Computed values

DFT-PBE run on orthorhombic AlGaP2 (space group No. 26) finished: hole mass (harmonic mean over directions) = 0.340 m_e
DFT-PBE run on orthorhombic AuLiTe (space group No. 70) finished: hole mass (harmonic mean over directions) = 0.585 m_e, shear modulus (Hill average) = 4.43 GPa, Young's modulus (Hill average) = 12.50 GPa, Poisson's ratio (Hill average) = 0.409, longitudinal speed of sound in a polycrystal = 2.062 km/s
DFT-PBEsol run on LiBiPb2O6 (space group R3), -1% biaxial strain in the (0001) plane finished: hole mass (harmonic mean over directions) = 1.960 m_e, energy relative to the unstrained cell = 1.749 meV/atom, mean in-plane stress, positive in tension = -1.731 GPa
DFT (r2SCAN) run on InGaO3 (space group Cm) finished: hole mass (harmonic mean over directions) = 1.754 m_e
DFT (r2SCAN) run on cubic SnPbCs2Br6 (space group No. 225), +1.6% strain applied along the [001] axis finished: hole mass (harmonic mean over directions) = 0.125 m_e, energy relative to the unstrained cell = 1.349 meV/atom, uniaxial stress, positive in tension = 0.702 GPa
r2SCAN+D3(BJ) run on monoclinic Ga6PAs5 (space group No. 8), -1.5% biaxial strain parallel to (001) finished: hole mass (harmonic mean over directions) = 0.135 m_e
PBEsol+D3(BJ) run on trigonal Al3GaIn2N6 (space group No. 156), pressurized to 2.5 GPa finished: hole mass (harmonic mean over directions) = 0.637 m_e
DFT-PBE run on tetragonal HgP2 (space group No. 96) (remark: doubtful) finished: hole mass (harmonic mean over directions) = 0.333 m_e